With PBE+D3(BJ), we obtain for Ga3AlP4 [Pmm2] a volume of 21 Å³/atom.